First-principles data

Formula & Theory & Result \\
\hline
single C jump along O-Si-O (central Si in the +4 oxidation state) at the SiO$_{2}$-on-Si(001) interface (model A, site no. 19, Si-O-Si bond angles 144° and 155°) & r2SCAN (CP2K, on a learned potential's structure) & formation energy with the atom's chemical potential taken in crystalline Si 4.04 eV; total-energy change for the migration step 0.209 eV \\
atom of arsenic moving across linkage 21 (Si²⁺-O-Si⁴⁺, bond angle of 148 degrees) in model A of the interface between Si(001) and SiO$_{2}$ & HSE06 & formation energy with the atom's chemical potential taken in crystalline Si 3.00 eV; total-energy change for the migration step 0.469 eV; activation energy for migration 1.06 eV \\
Si⁰–Si²⁺–O pathway for silicon migration (entry 3, Si–Si distance of 2.40 Å and Si–O–Si angle of 126°) in model A of the interface between (001) silicon and SiO$_{2}$ & PET-MAD (a learned potential) & formation energy with the atom's chemical potential taken in crystalline Si 3.75 eV; activation energy for migration 0.121 eV \\
C hopping along NH(for O)-Si⁴⁺-O at a Si(110)/SiO2 interface, model A (around 17: Si-O-Si 135° and 117°) at -2.0% strain & PET-MAD (a learned potential) & formation energy with the atom's chemical potential taken in crystalline Si 3.31 eV; total-energy change for the migration step 2.03 eV \\